Simulation summary

RPBE gives bismutocolumbite (BiNbO$_{4}$) (remark: doubtful: it includes the strain energy of another functional's geometry) a ΔH$_{f}$ of -1.97 eV/atom.
WC predicts that orthorhombic PbPd$_{2}$O$_{3}$ (Cmmm) (remark: doubtful: it includes the strain energy of another functional's geometry) has a ΔH$_{f}$ of -0.43 eV/atom.
DFT (PBEsol) gives half-Heusler MgPtSb a ΔH$_{f}$ of -0.70 eV/atom.
SevenNet-0 (machine-learned potential) predicts that orthorhombic FeCoGa$_{2}$ (Pmc2$_{1}$) has a ΔH$_{f}$ of -0.17 eV/atom.
MACE-MPA-0 (machine-learned potential) gives orthorhombic Ag$_{3}$CuAu$_{8}$ (C222) a ΔH$_{f}$ of 0.12 eV/atom.
PBE+D3 predicts that orthorhombic CdSn$_{3}$O$_{4}$ (Pmm2) has a ΔH$_{f}$ of -1.10 eV/atom.
r2SCAN meta-GGA gives Ba2TiReO6 (No. 225) (remark: doubtful: it includes the strain energy of another functional's geometry) a ΔH$_{f}$ of -2.86 eV/atom.
rVV10 gives monoclinic AlBSb$_{2}$ (C2/m) a ΔH$_{f}$ of 0.24 eV/atom.
DFT (PBEsol) predicts that hexagonal WAs (P6$_{3}$mc) has a ΔH$_{f}$ of 0.41 eV/atom.
DFT (PBEsol) predicts that tetragonal HfSiC$_{2}$ (P-4m2) has a ΔH$_{f}$ of 0.02 eV/atom.
revPBE+D3(BJ) gives monoclinic CdZn$_{3}$F$_{8}$ (C2/m) a ΔH$_{f}$ of -2.14 eV/atom.
r2SCAN meta-GGA gives hexagonal Li$_{2}$MgPb (P6$_{3}$/mmc) a ΔH$_{f}$ of -0.33 eV/atom.